Rb3MnH5 (space group I4/mcm, tetragonal), Co_{Mn} defect, 1 out of 4 / PBEsol+SOC (remark: not the ground state) / net spin moment of the cell: 18 μB / largest spin moment on one atom: 4.126 μB / largest orbital moment on one atom, in size: 0.145 μB
InGa6P7 (space group R3m, rhombohedral), Pb_{Ga} defect (site 1 of 6), 1 out of 18 / PBEsol+D3(BJ) (remark: doubtful) / net spin moment of the cell: 0.185 μB / largest spin moment on one atom: 0.020 μB
LaOH (space group F-43m, cubic), Li_{i}× defect, 24-site supercell / r2SCAN (remark: doubtful) / net spin moment of the cell: 1 μB
ramsdellite-type TiO2, As_{O} defect (site 1 of 2), 1 out of 16 / r2SCAN+D3(BJ)-ATM / net spin moment of the cell: 1 μB / largest spin moment on one atom: 0.392 μB
rhombohedral Zn2GeO4, Ga_{Ge} defect, 1 out of 6 / r2SCAN / net spin moment of the cell: 1 μB / largest spin moment on one atom: 0.269 μB
MnBiVO5 (space group P-1, triclinic), Sn_{V} defect, 1 out of 4 / optB86b-vdW+U / net spin moment of the cell: 0.999 μB / largest spin moment on one atom: 4.611 μB
AgNi2AsO6 (space group R3), neutral As interstitial, 40-atom cell / MS1 / net spin moment of the cell: 13 μB / largest spin moment on one atom: 1.705 μB
AlVO4 (space group F-43m, cubic), Ti_{V} defect, 25% Ti-doped / PBEsol / net spin moment of the cell: 1 μB / largest spin moment on one atom: 0.156 μB
KH3Cu2P2O8F2 (space group C2/m), neutral P vacancy, 36-atom cell / r2SCAN / net spin moment of the cell: 7 μB / largest spin moment on one atom: 0.976 μB
Fe2P2O7 (space group C2/m, monoclinic), V_{O}× defect (site 3 of 3), 33-site supercell / PBEsol+U / net spin moment of the cell: 24 μB / largest spin moment on one atom: 3.769 μB
ZnCr2SnO6 (space group R3, rhombohedral), V_{Cr}× defect (site 2 of 2), 40-site supercell / PBEsol / net spin moment of the cell: 18 μB / largest spin moment on one atom: 2.420 μB
HSbS2 (space group P-1), neutral H vacancy, 32-atom cell / r2SCAN+rVV10 / net spin moment of the cell: 1 μB / largest spin moment on one atom: 0.159 μB
Mg2SiO4 (space group Cmc21, orthorhombic), As_{Si} defect, 1 out of 6 / PBEsol / net spin moment of the cell: 0.981 μB / largest spin moment on one atom: 0.197 μB
Cs2BaThS4 (space group P2/m), As substituting for S (next to 1 Th), 25% As / optB86b-vdW (remark: doubtful: the moment doesn't fit the electron count, so bands are partly filled on this k-mesh) / net spin moment of the cell: 0.600 μB / largest spin moment on one atom: 0.202 μB
alpha-Na3SbS4, V_{Sb}× defect, 32-site supercell / LDA / net spin moment of the cell: 2.999 μB / largest spin moment on one atom: 0.373 μB
A-site-ordered spinel CuInCr4S8, Ti_{Cr} defect, 1 out of 8 / HSE06 (remark: doubtful) / net spin moment of the cell: 20 μB / largest spin moment on one atom: 3.030 μB